{"compound": "a-Si4O5N2", "system": "reaction Si-N + HF → Si-F + H-N of one molecule with one Si-N bond, at one 1.62 Å bond picked for a low transition state, with the attacked Si bonded to 4 N, and the leaving N to 2 Si at an angle of 142° to the bond, before the molecule comes", "method": "r2SCAN+rVV10", "remark": "a learned potential made the glass", "QTAIM charge of the attacked Si center [e]": 3.09, "Bader charge on the leaving N atom [e]": -2.23}
{"compound": "bare Ru(0001)", "system": "reaction Ru(dmbd)(CO)3 → C9H9O3Ru* + H* (by C-H scission; Ru(dmbd)(CO)3 = tricarbonyl(2,3-dimethylbutadiene)ruthenium), 1.01 nm² cell", "method": "r2SCAN+rVV10", "remark": "not checked against measurements; other bonds change too", "energy of the adsorbed products relative to the separated reactants, with surface annealing [eV]": -4.82}
{"compound": "(110) surface of silicon with one H atop every top-layer Si atom", "system": "etch step (*Si)(*SiH)SiF2 + H2O(g) → (*Si)SiF2(OH) + *SiH2 (H2O breaking the Si-Si chain bond; once the site has reacted with 1 HF), 1.25 nm² cell", "method": "ωB97M-V//r2SCAN+rVV10 with a CCSD(T) cluster correction", "remark": "r2SCAN+rVV10 missed its lab check on barriers", "intrinsic barrier from the adsorbed state [eV]": 1.55, "transition state energy with respect to the separated reactants [eV]": 1.35, "reverse reaction barrier [eV]": 1.47}
{"compound": "isolated neutral N–Cs atom pair", "system": "lowest electronic state found, positive if the Cs end is positive", "method": "scalar-relativistic r2SCAN", "permanent dipole moment (PDM) at R = 0.5 Å [D]": 3.16, "permanent dipole moment (PDM) at R = 0.6 Å [D]": 0.93, "permanent dipole moment (PDM) at R = 0.7 Å [D]": -3.09, "permanent dipole moment (PDM) at R = 0.8 Å [D]": -1.59, "permanent dipole moment (PDM) at R = 0.9 Å [D]": -0.22, "permanent dipole moment (PDM) at R = 1 Å [D]": 0.99}
{"compound": "SiOCH, modeled as methylated amorphous SiO2 with 2.8 Si-CH3 and 1.4 OH per nm²", "system": "reaction O-H* + Si3H8 → O-SiH2(SiH3)* + SiH4, 1.45 nm² cell", "method": "r2SCAN+rVV10", "remark": "one patch of a glass that a learned potential made; the slab may have a lower form", "length of the new Si-O bond in the product [Å]": 1.65}
{"compound": "non-crystalline In–Ga–Zn oxide with [In]:[Ga]:[Zn] = 3:1:2", "system": "36 In atoms, defect-free, quenched sample 3", "method": "r²SCAN", "remark": "not checked against measurements; a learned potential made the glass", "mean In 1s core-level binding-energy shift in the initial-state approximation for the 17 sites bonded to 5 O, with respect to the mean of all In sites [eV]": 0.01, "mean In 1s core-level binding-energy shift in the initial-state approximation for the 18 sites bonded to 6 O, with respect to the mean of all In sites [eV]": -0.02}
{"compound": "dissociative electron attachment to gas-phase C2F5Br forming CF3⁻ and CF2Br", "system": "parent molecule: bromopentafluoroethane", "method": "r2SCAN-D4//ωB97X-D3(BJ)", "remark": "not checked against measurements", "E_th (thermochemical, 0 K) [eV]": 2.06}
{"compound": "bare TiN(100)", "system": "reaction Mo(C6H6)2 → C12H11Mo* + H* (by C-H scission, on the surface's metal atoms), 1.16 nm² cell, gas at 10 Pa", "method": "transition-state theory on rev-vdW-DF2//r2SCAN+rVV10", "remark": "this method missed its lab check on sticking probabilities; a structure isn't fully relaxed", "log10 of the net turnover frequency in s⁻¹ at 150 °C, neglecting competing reactions": -4.8, "log10 of the net turnover frequency in s⁻¹ at 250 °C, neglecting competing reactions": -3.8, "log10 of the net turnover frequency in s⁻¹ at 350 °C, neglecting competing reactions": -3.2, "log10 of the net turnover frequency in s⁻¹ at 450 °C, neglecting competing reactions": -2.7}